Rh3Co7 (P3m1, #156) | PET-OMat-S (machine-learned potential) | cell volume per atom: 12.0 A^3/atom
RuAs (Pnma, #62), uniaxial strain ∥ [001]: -3% | AM05 | mean density of states in a window of roughly ±0.2 eV centred on EF: 0.947 states/eV per atom
2H-PbI2 (P-3m1, #164), ε_biax = -2.25% in the (0001) plane, all other strains zero | PBE+D3(BJ) | calculated band-gap energy: 2.14 eV [experimental value: unstrained PbI2 (2H, P-3m1): band gap 2.53 eV]
YInAlN3 (P3m1, #156) | PBE | enthalpy of formation: -0.70 eV atom⁻¹
Au2Ag (P6_3/mmc, #194), fixed Au2In cell | PBEsol | mean density of states in a window of roughly ±0.2 eV centred on EF: 0.275 states/eV per atom
CoWP (Pnma, #62), uniaxial strain ∥ [010]: +1% | PBEsol | mean density of states in a window of roughly ±0.4 eV centred on EF: 0.610 states/eV per atom | E_strained − E_unstrained: 0.912 meV per atom | uniaxial stress (tension positive): 2.624 GPa
LuIn2GaO6 (P-6m2, #187) | HSE06 | calculated smallest direct gap: 3.075 eV
W5Re12Fe12 (I-43m, #217) | PBE | a-axis lattice constant: 9.311 Å
LaHfNO2 (Pmma, #51) | MACE-MPA-0+D3(BJ) (machine-learned potential) | lowest q = 0 optical phonon frequency ν_opt (minus sign if imaginary): -223.9 cm^-1
Nb2WZrSe8 (Imm2) | LDA | mean density of states in a window of roughly ±0.4 eV centred on EF: 0.646 states/eV per atom
Rb2Pd3Se4 (Fddd) | PBEsol0 | calculated smallest direct gap: 2.645 eV
LaSc2AlN4 (P2/m, #10), fixed YSc2AlN4 cell | r²SCAN | arithmetic mean of the Voigt and Reuss shear moduli: 112.2 GPa | Young's modulus (Voigt–Reuss–Hill average): 292.6 GPa | ν_VRH: 0.305 | longitudinal wave velocity of the polycrystalline aggregate: 8.463 km s⁻¹ | transverse wave speed cT in a polycrystalline solid: 4.485 km s⁻¹
TiHfCN (P4/mmm, #123), ε_biax = +2% in the (001) plane, all other strains zero | PBE | lowest q = 0 optical phonon frequency ν_opt (minus sign if imaginary): 208.1 cm^-1
La3YO6 (Cm, #8) | HSE06 | calculated smallest direct gap: 5.520 eV
BaSrHf2O6 (P4/mmm), +4.5% shear strain between [001] and [110] | r²SCAN | mean nearest-neighbour (NN) spacing: 2.223 Å | shortest bond length from O to its first coordination sphere: 2.041 Å | longest center-to-vertex distance in the O coordination polyhedron: 2.095 Å
sulphotsumoite (Bi3Te2S) | PBE+D4 | cell volume per atom: 31.5 A^3/atom
AuFeP (P-62m, #189) | PET-OMat-S (machine-learned potential) | lowest q = 0 optical phonon frequency ν_opt (minus sign if imaginary): -129.2 cm^-1
Li2Zr2MnF14 (C2/m) | PBE+U | net spin moment: 0.17 μB per atom
HfTa2MoC4 (R3m, #160), uniaxial strain ∥ [1-100]: +3% | r²SCAN | cell volume per atom: 11.4 A^3/atom
ErGd2Ni (Pnma, #62) | PBE+U (remark: 4f levels left out) | calculated gap between occupied and unoccupied bands at the sampled k-points (may overestimate the band gap, reported as 0 below 0.1 eV): 0.00 eV
Nb3Ti2Si3 (P6_3/mcm, #193) | PBEsol | cell volume per atom: 15.3 A^3/atom
CuRhAl2 (P4/mmm) | LDA | enthalpy of formation: -0.69 eV atom⁻¹
YScN2 (P4/mmm, #123) | MACE-MPA-0 (machine-learned potential) | C44: 149.0 GPa | ν_VRH: 0.192 | longitudinal wave velocity of the polycrystalline aggregate: 8.597 km s⁻¹ | transverse wave speed cT in a polycrystalline solid: 5.310 km s⁻¹ | θD^el: 736.1 K
Cd4Sn2SiGeO12 (R-3) | PBE | enthalpy of formation: -1.46 eV atom⁻¹